[HSE06 hybrid DFT] wolframite indium tantalate, shear strain of +4.5% between the [100] and [010] directions: calculated electronic band gap = 5.30 eV
[AK13] rhombohedral NaAsTe2 (space group R3m): calculated electronic band gap = 1.20 eV
[HSE06 hybrid DFT] monoclinic Sn2Sc6SiTe3 (space group C2/m), under 1 GPa: calculated electronic band gap = 0.00 eV
[evGW0@r2SCAN] Mg2CdZnS4 (space group R3m): calculated electronic band gap = 2.36 eV